| Formula | Symmetry | Method | Result |
|---|---|---|---|
| CaEu2SnS4 | Cmmm | r2SCAN | volume per atom 25.0 Å^3/atom |
| Fe₃MnZrP₂ | Pmn2₁, orthorhombic | r2SCAN | formation energy from the elements -0.63 eV/atom |
| Tc₂Li₃O₈ | R3̄m, rhombohedral | PBE | total magnetic moment per atom 0.08 μB per atom |
| Ti₃Zr₃B₂S₄ | P3m1, trigonal | r2SCAN | Young's modulus 269 GPa |